Simulation summary

r2SCAN+rVV10 shifted to the HSE06 gap predicts that Ra4CaS5 [R-3m, rhombohedral] has an onset of direct absorption at 1 per μm of 3.34 eV, a theoretical onset above band gap of 0.17 eV, an onset of direct absorption at 10 per μm of 3.87 eV, a direct absorption at 589 nm of 0.00 per μm and an efficiency of an ideal solar cell 0.5 μm thick by direct absorption of 1.9 %.
r²SCAN gives Ca3PtIn3Ge2 [P-62m] a bulk modulus of 66 GPa.
r²SCAN gives Ti12Sn3Bi [Pmmm] a mean Bader basin volume (Ti) of 14.8 Å³, a mean Bader basin volume (Sn) of 29.0 Å³ and a mean Bader basin volume (Bi) of 30.2 Å³.
r²SCAN gives Y3RhPt2AlSn2 [Amm2, orthorhombic] a plasma frequency of 3.77 eV, a rms Fermi velocity of 4.96 ×10⁵ m/s, a resistivity times mean free path of 18.3 ×10⁻¹⁶ Ω m², a lowest plasma frequency of 2.82 eV, a highest plasma frequency of 5.16 eV and a resistivity times mean free path along best axis of 9.97 ×10⁻¹⁶ Ω m².
r²SCAN predicts that FePt4CuGa2 [P4/mmm] has a states at the Fermi level per eV per atom of its element (Fe 3d) of 0.79, a states at the Fermi level per eV per atom of its element (Pt 5d) of 0.24, a states at the Fermi level per eV per atom of its element (Cu 3d) of 0.11, a states at the Fermi level per eV per atom of its element (Ga 4s) of 0.050 and a states at the Fermi level per eV per atom of its element (Ga 4p) of 0.25.
r2SCAN+U predicts that Ba3NiSb2O9 [P-3m1, trigonal] has a mean Bader basin volume (Ba) of 21.1 Å³, a mean Bader basin volume (Ni) of 8.9 Å³, a mean Bader basin volume (Sb) of 8.9 Å³ and a mean Bader basin volume (O) of 12.7 Å³.
r²SCAN gives Mg4Au [I4/m, tetragonal] a reflectance (450 nm) of 85 %, a reflectance (550 nm) of 83 %, a reflectance (633 nm) of 81 % and a reflectance (650 nm) of 81 %.
r²SCAN predicts that La2PdPt [P21/m, monoclinic] has a field gradient Vzz (Pd) of 5.53 ×10²¹ V/m², a field gradient's asymmetry (Pd) of 0.52, a quadrupole coupling size (Pd) of 88.2 MHz and a highest NQR line (Pd) of 25.3 MHz.
r²SCAN gives Sr4Hf3O10 [I4/mmm, tetragonal] a mean Bader basin volume (Sr) of 17.4 Å³, a mean Bader basin volume (Hf) of 9.5 Å³ and a mean Bader basin volume (O) of 14.8 Å³.
r2SCAN + SOC predicts that BiInSe3 [Cmc21, orthorhombic] has a valence spin splitting of 98 meV and a conduction spin splitting of 150 meV.
r²SCAN gives Co3InGe2 [P6/mmm, hexagonal] an electrons per atom (filled shells, Ge 4s) of 1.5, a band centre from the Fermi level (filled shells, Ge 4s) of -9.20 eV, an electrons per atom (filled shells, Ge 4p) of 2.9 and a band centre from the Fermi level (filled shells, Ge 4p) of -4.06 eV.
r²SCAN gives V9GaGe2 [Pmmm, orthorhombic] a field gradient Vzz (Ga) of 0.51 ×10²¹ V/m², a field gradient's asymmetry (Ga) of 0.72, a quadrupole coupling size (Ga) of 2.13 MHz and a highest NQR line (Ga) of 1.15 MHz.
r2SCAN+rVV10 gives Tl5Se2Cl [P4/ncc, tetragonal] a hole mass (in the ab plane) of 0.37 m_e and a hole mass (along c) of 0.16 m_e.
r²SCAN gives Zr2Cr4Si3C3 [C2/c, monoclinic] a nearest neighbours (Cr–C) of 1.98 Å, a nearest neighbours (Zr–C) of 2.27 Å and a nearest neighbours (Cr–Si) of 2.55 Å.
r²SCAN predicts that Ba2IrGa6 [P-3m1, trigonal] has a volume of 23.9 Å³/atom.
r²SCAN gives Y6GaSe2S3 [C2/m, monoclinic] an interband ε2 (3 eV) of 5.7 and an interband ε2 (5 eV) of 5.2.